crystal & system & functional & remark & result \\
\hline
β-phase Si$_3$N$_4$ (0001) surface with areal densities of 6.0 NH$_2$/nm² and 6.0 NH/nm² & band of the antisymmetric N-H stretch of NH2 bonded to Hf (2 modes per cell) at the reacting site after the step N-Hf(NH2)(NEtMe)2* + NH3 → N-Hf(NH2)2(NEtMe)* + HNEtMe (earlier: Hf(NEtMe)4 binds at N-H and loses NEtMe as HNEtMe, then NH3 replaces the grafted group's NEtMe with NH2, releasing HNEtMe), 1.5 nm² supercell & DFT (PBEsol) & not checked against measurements; the product may have lower forms & infrared intensity (per cell, field normal to the surface) 1.8 km/mol \\
H/Si(100)-(2×1) at 1 ML coverage (one H on each dimerized Si) & band of the Si-H stretch of SiH bonded to three Si (2 modes per cell) at the reacting site after the step Si-H* + CoCp2 → Si-C5H5* + CoH(C5H5), 1.2 nm² supercell & rev-vdW-DF2 & not checked against measurements; the product may have lower forms & infrared intensity (per cell, field normal to the surface) 22 km/mol \\
α-cristobalite SiO$_2$(101) slab bearing 4.9 single silanols (≡Si-OH) per square nanometer of surface & band of the Si-O stretch of O bonded to Hf and Si (mixed with the Hf-O stretch of O bonded to Hf and Si; one mode per cell) at the reacting site after the step O-Hf(OMe)3* + H2S → O-Hf(OMe)2(SH)* + MeOH (earlier: Hf(OMe)4 monomer binds at O-H and loses OMe as MeOH), 1.6 nm² supercell & DFT (PBEsol) & not checked against measurements; the product may have lower forms & infrared intensity (per cell, field normal to the surface) 300 km/mol \\
amorphous InGaZnO$_4$ with a surface OH density of 6.9 nm⁻² & band of the rock of CH3 bonded to C (mixed with the rock of CH2 bonded to C and O; the 3rd highest in wavenumber of 3 such; 4 modes per cell) at the reacting site after the step O-H* + Si(OEt)4 → O-Si(OEt)3* + EtOH, 1.2 nm² supercell & rev-vdW-DF2 & not checked against measurements; one small patch, and a learned potential made the glass; the product may have lower forms & infrared intensity (per cell, field normal to the surface) 7.0 km/mol \\
adsorbate-free Ru(0001) & band of the umbrella of CH3 bonded to three Ru (one mode per cell) at the reacting site after the step NMe2* → NMe* + CH3* (earlier: NMe2 is adsorbed alone), 1.0 nm² supercell & r2SCAN+rVV10 & not checked against measurements; the product may have lower forms & infrared intensity (per cell, field normal to the surface) 16 km/mol \\
bare Mo(110) & band of the B-F stretch of F bonded to B and Mo (one mode per cell) at the reacting site before the step F* + BF2* → BF3 (earlier: BF3 dissociates at its bond to F), 1.1 nm² cell & rev-vdW-DF2 & not checked against measurements & infrared intensity (per cell, field normal to the surface) 39 km/mol \\
Ge(100)-(2×1):H,SH (one of each per dimer, SH at the same end of every dimer in a row) & band of the symmetric C-H stretch of CH3 bonded to Si (3 modes per cell) at the reacting site after the step S-H* + SiMe3(NMe2) → S-SiMe3* + HNMe2, 1.3 nm² supercell & DFT (PBEsol) & not checked against measurements; the product may have lower forms; rough, from few k-points & infrared intensity (per cell, summed over both in-plane directions) 13 km/mol \\
amorphous HfO2 with 6.7 OH per nm² & band of the Hf-O stretch of OH bonded to Hf (mixed with the bend of OH bonded to Hf; 2 modes per cell) at the reacting site before the step O-H* + MoO2Cl2 → O-MoO2Cl* + HCl, 1.2 nm² cell & r2SCAN+rVV10 & not checked against measurements; one small patch, and a learned potential made the glass & infrared intensity (per cell, field normal to the surface) 66 km/mol \\
amorphous Al$_2$O$_3$ with a surface OH density of 7.2 nm⁻² & band of the O-H stretch of OH bonded to two Al (the lower in wavenumber of 2 such; one mode per cell), 1.1 nm² supercell & DFT (PBEsol) & not checked against measurements; one small patch, and a learned potential made the glass; rough, from few k-points & infrared intensity (per cell, summed over both in-plane directions) 38 km/mol \\
Ir(111) + 1/4 ML O (fcc hollows, 2×2) & band of the bend of CH bonded to two C and Ir (the 6th highest in wavenumber of 6 such; 3 modes per cell) at the reacting site after the step RuCp2 → Ru(C5H5)* + C5H5*, 1.0 nm² supercell & DFT (PBEsol) & not checked against measurements; the product may have lower forms & infrared intensity (per cell, field normal to the surface) 5.9 km/mol \\
adsorbate-free Rh(111) & band of the bend of NH bonded to N and two Rh (the higher in wavenumber of 2 such; one mode per cell) at the reacting site after the step N2H4 → NHNH2* + H* (N2H4 dissociates at a bond to H), 1.0 nm² supercell & rev-vdW-DF2 & not checked against measurements; the product may have lower forms & infrared intensity (per cell, field normal to the surface) 0.0 km/mol \\